Simulation summary

* Si-site Cu at the (111) twin boundary in NiSi (MnP structure type), one segregated atom for every 1.14 nm² of boundary: RPBE (remark: not checked against measurements; the cut leaves faces that lie above the crystal's plain ones) Rice-Wang change in cleavage work per impurity atom (negative when embrittling), impurity at its minimum-energy site on either cleaved surface -0.66 eV
* bare monoclinic HfO2(001), surface Hf atom (bonded to 6 O; 0.8 Å below the adsorbate-free surface's top heavy atom) beside intact adsorbed SiMe2(NMe2)2, coverage 0.95 per nm²: r2SCAN ΔSCF on r2SCAN+rVV10 geometries (remark: its lab check passed, but had no case like this; the surface is metastable, as it has a lower form; a bond of the surface opens; less sure for a transition metal in a compound) Hf 4f7/2 core-level shift with respect to the substrate line -0.28 eV, Hf 4f7/2 initial-state shift vs. the substrate line -0.36 eV, final-state component of the Hf 4f7/2 CLS (referenced to the substrate line) 0.08 eV
* InGaZnO4 (P2/m), vanadium (V, which isn't a vacancy) on Ga's site, Ga and Zn ordered in rows, charge 0, spin 1, about Cs symmetry, nucleus: In with 6 O at 2.16 to 2.23 Å, 3.64 Å from the atom with the most spin: r2SCAN on HSE06 geometries (remark: the isotropic part lacks core polarization) ¹¹⁵In isotropic hyperfine constant 27.9 MHz, anisotropic ¹¹⁵In hyperfine interaction constant b (A∥ = a + 2b) 0.83 MHz
* a-InGaZnO (In:Ga:Zn = 2:1:1), O atom (bonded to 1 In, 1 Ga and 1 Zn; 3.23 Å from the defect) at interstitial H (charge -1; as H on metal; nearest metals In at 1.8 Å, In at 1.9 Å, Zn at 2.7 Å, Zn at 3.0 Å and In at 3.2 Å): LAK on r2SCAN geometries (remark: such values missed their lab check; a learned potential made the glass; usually not the lowest form at this charge) oxygen-17 quadrupolar coupling C_Q 1.92 MHz
* amorphous In-Ga-Zn oxide (In:Ga:Zn = 2:3:1), O atom (bonded to 2 In, 1 Ga and 1 Zn at 2.02 to 2.21 Å), defect-free, quenched sample 3: HSE06 on r2SCAN geometries (remark: such values missed their lab check; a learned potential made the glass) oxygen-17 quadrupolar coupling C_Q -2.19 MHz
* wurtzite AlN (P63mc), Ge on Al's site next to a vacancy of N, net spin 1 μB at charge -1 and 0 μB at charge -2, in a metastable form at charge -1: HISS (remark: one charge is never the lowest (negative U); such values missed their lab check) relaxation energy in charge state -1, from the equilibrium geometry of charge state -2 1.01 eV, Huang–Rhys factor S for relaxation in charge state -1 from the geometry of charge state -2 31, ħω_eff, charge state q = -1, along the -1/-2 configuration coordinate 28 meV, relaxation energy in charge state -2, from the equilibrium geometry of charge state -1 1.14 eV, Huang–Rhys factor S for relaxation in charge state -2 from the geometry of charge state -1 34, ħω_eff, charge state q = -2, along the -1/-2 configuration coordinate 29 meV
* aqueous [Ce(C3H3O4)(H2O)7]³⁺, tricapped trigonal prismatic, singlet, ligand bound by 2 carboxyl O, protonated at carboxyl O; ligand, in any protonation state: malonate: B3LYP-D4/C-PCM with no outer waters O-H bond distance (most positive H) 0.979 Å, zero-point energy correction 621.5 kJ/mol, coordination number of cerium 9
* N on Si's site with added H near the interface of pseudomorphic Si0.75Ge0.25 on Si(001), depth in Si<sub>0.75</sub>Ge<sub>0.25</sub> = 0.3 Å, relative to interface 1: HISS (remark: one site in one model; not checked against measurements) E<sub>b</sub>(H) at constant q = +1 (vs. free H atom, E<sub>b</sub> > 0 means bound) 2.40 eV, E<sub>b</sub>(H) at constant q = -1 (vs. free H atom, E<sub>b</sub> > 0 means bound) 2.12 eV
* hafnium zirconate (#7), nearest-neighbor V<sub>O</sub>–La<sub>Zr</sub> pair, ordered phase of the alloy, minimum-energy defect configuration at each q: DD-r2SCAN (remark: not checked against measurements) (+1/0) charge transition level above the VBM 4.28 eV, pressure coefficient of the (+1/0) charge transition level with respect to the valence band edge 3 meV/GPa, shift per unit pressure of the (+1/0) trap depth measured from the conduction band edge, E<sub>C</sub> − E<sub>T</sub> 11 meV/GPa
* amorphous Al2O3 with 7.2 OH per nm², etch step *Al + *OH + HI(g) → *Al-I + H2O(g) (HI turning OH into H2O), 1.11 nm² cell: r2SCAN+rVV10 (remark: not checked against measurements; one patch of a glass that a learned potential made; the surface is metastable, as it has a lower form) binding energy of the reactant on the surface before reaction (negative if bound) -0.47 eV, energy of the separated products relative to the separated reactants, at the most favourable site found -0.41 eV
* Si(SiH<sub>3</sub>)F<sub>2</sub>-H + H<sub>2</sub>O<sub>2</sub> + NH<sub>3</sub> reaction in water oxidizing the Si-H bond (silicon cluster model), multi-step oxidation pathway, 3 extra explicit waters, 1 mol L⁻¹ pre-associated etchant: PBE0-D3(BJ)/SMD//B3LYP-D4 (remark: this method missed its lab check; the change with temperature is unreliable) log10 of the Eyring rate constant per bond (s⁻¹) at 80 °C and 1 M preassociated etchant 5.2
* N on C's site near the interface of SiO2 on the polar faces of 4H-SiC, 1.5 Å into the 4H-SiC from interface 1, the Si face, (0001), of 4H-SiC against SiO2, at a site bonded to 4 Si, Fermi level at the VBM of 4H-SiC, against N2 molecules and graphite: HISS (remark: one site in one model; not checked against measurements) defect formation energy in charge state +1 -2.81 eV, defect formation energy in charge state 0 0.60 eV, defect formation energy in charge state -1 4.52 eV
* amorphous In-Ga-Zn oxide (In:Ga:Zn = 3:1:1), H atom (neighbours In at 1.75 Å (which has 4 O), In at 2.40 Å (5 O); nearest O at 2.67 and 2.73 Å) at an O vacancy holding one H (charge -1; as H on metal; the missing O was bonded to 4 In; nearest metals In at 2.1 Å, In at 2.1 Å, In at 2.5 Å, In at 2.6 Å and In at 2.8 Å): r2SCAN meta-GGA (remark: such values missed their lab check, which had only other elements; a learned potential made the glass; it may ionize in a larger cell; metals trap two of the electrons, and in HSE06 such forms are almost never as stable as charge +1) electric quadrupole coupling constant C_Q of the ²H nucleus 0.057 MHz, EFG asymmetry parameter η 0.21
* gaseous GeH(CF3), name: hydrido(trifluoromethyl)germanium: G0W0@ωB97X-D3(BJ)//ωB97X-D3(BJ) ionisation energy of occupied level 7, counted from the highest, degenerate levels grouped 19.7 eV, ionisation energy of occupied level 8, counted from the highest, degenerate levels grouped 19.8 eV
* c-elemental silicon, nearest-neighbor Cr<sub>i</sub>–Au<sub>Si</sub> pair, net magnetization 3 μB (q = 0), 4 μB (q = -1): DD-r2SCAN (remark: such barriers missed their lab check, and real ones can be far lower) Marcus activation energy for electron capture by the defect in charge state 0 0.00 eV, Marcus barrier for valence-band hole capture by the -1 charge state 2.33 eV
* α-cristobalite SiO<sub>2</sub>(101) with OSiMe3 and OH coverages of 2.4 and 2.4 nm⁻², surface Si atom (bonded to O and 2 C, and to C of the adsorbate; 1.3 Å below the adsorbate-free surface's top heavy atom) beside reacted NiCp2 (turned into C11H13Ni (with CH3 from the slab, on Si)), adsorption density 0.61 nm⁻²: r2SCAN on r2SCAN+rVV10 geometries (remark: one of several forms of this termination; other products may be lower) ground-state q<sub>Bader</sub>(Si) 2.89 e, Bader charge on core-ionised Si, counting the hole's positive charge 2.14 e
* bare Rh(111), band of the symmetric C-H stretch of CH3 bonded to Al (one mode per cell) at the reacting site after the step AlMe3 → AlMe2* + Me*, 1.0 nm² cell: DFT (PBEsol) (remark: not checked against measurements; the product may have lower forms) infrared band strength per cell for out-of-plane polarisation 2.7 km/mol
* Al2O3 on 4H-SiC(0001), O atom (bonded to 3 Al at 1.90 to 1.93 Å; 2.5 Å from the defect's centre; 2.1 Å into the amorphous Al2O3 from the interface at the C face (000-1) of 4H-SiC) at an O vacancy (charge 0; 2.1 Å into the amorphous Al2O3 from the interface at the C face (000-1) of 4H-SiC) in a stack: PBEsol ΔSCF on HSE06 geometries (remark: atoms' shifts narrowly missed their lab check; one small model of the interface) O 1s core-level shift with respect to the mean binding energy in the interior of a-Al<sub>2</sub>O<sub>3</sub> without the defect -0.68 eV, ΔE<sub>init</sub>(O 1s) relative to the mean binding energy inside defect-free a-Al<sub>2</sub>O<sub>3</sub> 0.07 eV, final-state relaxation component of the oxygen 1s photoemission shift from the average line inside the amorphous Al<sub>2</sub>O<sub>3</sub> before the defect is introduced -0.75 eV
* transition state of fluorine in-diffusion at the (100) surface of molybdenum, F coverage 1.3 × 10¹⁴ cm⁻², lowest-energy adsorption site ↔ lowest-energy subsurface site no deeper than 2.15 Å: rev-vdW-DF2 lower frequency of the two F modes orthogonal to the reaction coordinate in a rigid host 439 cm-1, F vibrational frequency (higher of two transverse modes, frozen lattice) 549 cm-1
* GaN(0001) with F:Ga(top) = 3:4, ligand transfer F* + Si(CH3)4 → CH3* + SiF(CH3)3, which hands CH3 to a top Ga atom (originally bonded to 3 N and 3 F), in-plane supercell area: 1.40 nm2: HSE06-D3(BJ)//r2SCAN+rVV10 (remark: not checked against measurements; the polar slab has an unscreened field) binding energy of the reactant on the surface before reaction (negative if bound) -1.44 eV, ΔE from separated reactants to adsorbed products, prior to desorption -1.98 eV
* AlSb (F-43m), Fe on Al's site, charge -1, 4 unpaired electrons, no free-carrier scattering, 1e20 defects/cm³: r2SCAN + T-matrix and Boltzmann transport (remark: this method missed its lab check on dopants that give free carriers; the defect's scattering is probably a little low; leaves out scattering by the defect's spin or reorientation) average rate of phonon scattering by defects at 0.5 THz 0.057 ns⁻¹, average rate of phonon scattering by defects at 1 THz 1.4 ns⁻¹, average rate of phonon scattering by defects at 1.5 THz 30 ns⁻¹, average rate of phonon scattering by defects at 2 THz 56 ns⁻¹, average rate of phonon scattering by defects at 3 THz 34 ns⁻¹
* ZB indium monophosphide, nearest-neighbor O<sub>P</sub>–Cd<sub>In</sub> pair, ground-state configuration in each charge state: r2SCAN meta-GGA relaxation volume in charge state 0 -15.9 Å^3, slope of the defect formation energy versus biaxial strain in the (001) plane (tensile positive) for charge state 0 61 meV/%, lowest slope of formation energy vs. tensile strain among defect orientations, uniaxial stress along [110], charge 0 16 meV/%, strain derivative of the defect formation energy for uniaxial stress along [110] (tensile strain positive), charge state 0, maximum over defect orientations 45 meV/%
* monoclinic zirconium(IV) oxide (#14), nearest-neighbor Ti<sub>Zr</sub>–Si<sub>Zr</sub> pair, charge +1, spin 1/2, about C1 symmetry, nucleus: Zr with 7 O at 2.02 to 2.46 Å, 2.12 Å from the atom with the most spin: r2SCAN on HSE06 geometries (remark: a lower, rearranged state exists) C<sub>Q</sub>(⁹¹Zr) 37.5 MHz, site spin magnetisation (Voronoi-cell integration) -0.014 electrons
* 4H-carborundum (#186), nearest-neighbor Be<sub>Si</sub>–Al<sub>Si</sub> pair, 4H polytype, charge 0, spin 1/2, on the hexagonal site of Si and the quasi-cubic site of Si, about Cs symmetry, nucleus: Si with 4 C at 1.87 to 1.90 Å, 1.87 Å from the atom with the most spin, mean of 2 alike, the higher in isotropic coupling's size of 2 such: HSE06 hybrid DFT (remark: the ground state is unsure; may be spin-contaminated; the isotropic part lacks core polarization) A<sub>iso</sub>(²⁹Si) 20.0 MHz, ²⁹Si anisotropic hyperfine parameter b (with A∥ = a + 2b) 0.50 MHz
* aqueous-phase oxidation of the Ge-Ge bond of GeH(GeH<sub>3</sub>)(OH)-GeH<sub>3</sub> (Ge cluster model) by H<sub>2</sub>O<sub>2</sub> + HF, multi-step oxidation pathway, 3 extra explicit waters, 1 mol L⁻¹ pre-associated etchant: PBE0-D3(BJ)/SMD//B3LYP-D4 (remark: this method missed its lab check; the change with temperature is unreliable; ωB97M-V's barriers for Ge and SiGe are far above those from measured etch rates) log10 of the Eyring rate constant per bond (s⁻¹) at 80 °C and 1 M preassociated etchant -6.7
* ZrCp(NMe2)3 adsorbed on bare Al(111), coverage 0.91 per nm², intact: r2SCAN+rVV10 (remark: partly dissociated, with a bond stretched by over 18%) work function change upon adsorption -1.29 eV
* EtSH adsorbed on β-Si3N4(0001) with 6.0 Si-H and 6.0 NH per nm², coverage 0.67 per nm², intact: ωB97M-V//r2SCAN+rVV10 (remark: not checked against measurements) energy of adsorption, negative when adsorption is favorable -0.49 eV
* Ge(100)-(2×1):H with one H per dimer Ge, ordered monolayer of the alkene C14H25F3 (Ge-H* + R-CH=CH2 → Ge-CH2CH2R*, R = 12,12,12-trifluorododecyl), 3.13 molecules/nm², 2 per cell: rev-vdW-DF2 (remark: this kind of calculation missed its lab check) monolayer thickness (top atom of the uncoated surface to top atom of the molecules, excluding H) 12.8 Å
* iridium (#225), 2D triangular Ir clusters (N = 6 atoms) adsorbed on the (111) facet, no reconstruction, monatomic height, on regular lattice sites, (6×6) surface cell, bounded by A-type (square microfacet) and B-type (triangular microfacet) steps, respectively: RPBE on rescaled PBEsol geometries (remark: not checked against measurements; includes the corners and the periodic images) excess energy of the island bounded by A steps over that bounded by B steps 534 meV, energy difference between A-step and B-step islands (E<sub>A</sub> − E_B) per atomic spacing of perimeter 51.4 meV
* atomic N adsorbed on TiN(111), with a full layer of F in the places of the next N, 1.08/nm² coverage: RPBE (remark: not checked against measurements; an idealized termination; a bond of the surface opens) energy of adsorption, negative when adsorption is favorable -5.53 eV, binding energy relative to ½ N<sub>2</sub> (negative = more stable than ½ N<sub>2</sub>) -0.47 eV
* amorphous In-Ga-Zn oxide (In:Ga:Zn = 3:2:1), In atom (with a share of the trapped electrons; neighbours O at 2.10, 2.20, 2.27, 2.40 and 2.53 Å; nearest metal In at 3.00 Å; 1.9 Å from the defect) at an O vacancy (charge 0; the missing O was bonded to 3 In and 1 Ga; nearest metals In at 1.9 Å, In at 2.1 Å, In at 2.4 Å, Ga at 2.4 Å and Ga at 3.7 Å): r2SCAN meta-GGA (remark: not checked against measurements; a learned potential made the glass; it may ionize in a larger cell; with the core hole its sign may differ) initial-state In 1s core-level binding energy shift relative to the In average in the defect-free film 0.11 eV, In 1s binding energy shift without final-state effects, relative to the same atom in the absence of the defect 0.17 eV
* etch reaction of GeH(OH)<sub>2</sub>-GeH<sub>3</sub> with N(CH<sub>3</sub>)<sub>4</sub>⁺/OH⁻ (germanium cluster model, Ge-Ge bond breaking, aqueous), reactants plus 3 explicit H2O, preformed etchant complex conc. 1 M, associative mechanism: PBE0-D3(BJ)/SMD//B3LYP-D4 (remark: this method missed its lab check) G<sub>rel</sub> of the reactant complex (RC) at 25 °C, with the infinitely separated reactants set to zero 2.0 kJ/mol, free energy of TS1 with respect to the isolated reactants at 25 °C (Ge–O formation with 2 H transfers) 34.6 kJ/mol, Gibbs free energy of the first intermediate (adduct) relative to the separated reactants at 25 °C 20.9 kJ/mol, Gibbs energy change from the separated reactants to transition state 2 (Ge–Ge bond scission) at 25 °C 57.0 kJ/mol, relative Gibbs energy ΔG of INT2 (bond cleaved, incoming group bound to the central atom, 25 °C, separated reactants as zero) 43.8 kJ/mol, ΔG(TS3, H transfer) vs. separated reactants at 25 °C 63.1 kJ/mol